Calculated properties

According to PBEsol on r2SCAN+rVV10 geometries, a free-standing (101) slab of tetragonal (P42/nmc) Hf0.5Zr0.5O2 with 6 cation layers (indexed on a 3.6 × 3.6 × 5.2 Å cell, Hf and Zr in alternate planes, with 2 H2O taken up on each face, doped with 1 La for Hf and 1 interstitial H per 45 Å² cell, dopants in the outermost cation layer at the face with the higher vacuum level before doping) (remark: not checked against measurements) has a doping reaction energy (reactants: H2O and hexagonal La2O3, by-product: monoclinic HfO2) of -1.550 eV per La.